When Vac$_{Ga}$ (q = 0) in FeCoGa$_2$ intermetallic (space group P4/mmm) (32-atom cell, from the pure elements) is calculated with PET-OMat-S (machine-learned potential), the defect formation energy is 2.17 eV.
We ran PET-OMAD-S (machine-learned potential) on Se$_{i}$ (q = 0) in titanium tin platinum selenide (TiSn$_2$PtSe$_8$) (space group P1) (24-atom cell, from the pure elements) (remark: doubtful: it includes the strain energy of another functional's geometry) and found that its defect formation energy is 0.33 eV.
When a neutral Al vacancy (site 1 of 3) in MgY2Pd3Al4 (space group P-4m2) (30-atom cell, from the pure elements) is calculated with PET-OMat-S (machine-learned potential), the defect formation energy is 1.75 eV.
We ran HSE on Vac$_{Ta}$ (q = 0) (next to 4 Al, 4 Ru and 4 Ta) in Ta$_3$Ru$_2$Al intermetallic (space group P4/mmm) (24-atom cell, from the pure elements) (remark: doubtful: it includes the strain energy of another functional's geometry) and found that its defect formation energy is 2.51 eV.
We ran PET-OMat-S (machine-learned potential) on a neutral Rb interstitial in RbNaPtF6 (space group P312) (27-atom cell, from the pure elements) and found that its defect formation energy is -2.37 eV.
We ran PET-OMat-S (machine-learned potential) on Vac$_{Sc}$ (q = 0) in calcium scandium antimonide (CaScSb) (space group P4/nmm) (24-atom cell, from the pure elements) and found that its defect formation energy is 0.96 eV.
When a neutral As vacancy (site 1 of 2) in In2Al2PAs3 (space group Amm2) (32-atom cell, from the pure elements) is calculated with mBEEF (remark: doubtful: it includes the strain energy of another functional's geometry), the defect formation energy is 3.51 eV.
We ran HSE on Vac$_{Hf}$ (q = 0) in Hf$_4$InGa intermetallic (space group P4/mcc) (24-atom cell, from the pure elements) (remark: doubtful: it includes the strain energy of another functional's geometry) and found that its defect formation energy is 2.95 eV.
We ran r2SCAN+SOC on Vac$_{Mo}$ (q = 0) in tungsten molybdenum chromium nitride (WMo$_2$CrN$_4$) (space group P$\bar{6}$m2) (32-atom cell, from the pure elements) and found that its defect formation energy is 0.16 eV.
When Vac$_{Pd}$ (q = 0) in ScPdAuAg intermetallic (space group I$\bar{4}$m2) (32-atom cell, from the pure elements) is calculated with GGA-PBEsol, the defect formation energy is 2.02 eV.
When Bi$_{Pd}$ (q = 0) in Ba$_5$Pd$_2$Bi intermetallic (space group Fmmm) (32-atom cell, from the pure elements) is calculated with BLYP (remark: doubtful: it includes the strain energy of another functional's geometry), the defect formation energy is -0.40 eV.
When Vac$_{Ir}$ (q = 0) in La$_3$IrAu intermetallic (space group Cmcm) (30-atom cell, from the pure elements) is calculated with optB88-vdW (remark: doubtful: it includes the strain energy of another functional's geometry), the defect formation energy is 2.44 eV.
When a neutral Hf vacancy in HfZrAl4 (space group F-43m) (24-atom cell, from the pure elements) is calculated with LAK (remark: doubtful: it includes the strain energy of another functional's geometry), the defect formation energy is 2.71 eV.
When H$_{i}$ (q = 0) in PtNi$_4$ intermetallic (space group I4/m) (30-atom cell, Ni-rich) is calculated with vdW-DF-C09 (remark: doubtful: it includes the strain energy of another functional's geometry), the defect formation energy is -0.04 eV.
When B$_{i}$ (q = 0) in palladium zirconium molybdenum selenide (PdZrMoSe$_6$) (space group Cm) (27-atom cell, from the pure elements) is calculated with optB88-vdW (remark: doubtful: it includes the strain energy of another functional's geometry), the defect formation energy is 1.64 eV.
When Vac$_{Nb}$ (q = 0) in Ta$_2$Nb$_2$Mn intermetallic (space group I4/mmm) (25-atom cell, from the pure elements) is calculated with r²SCAN, the defect formation energy is 2.87 eV.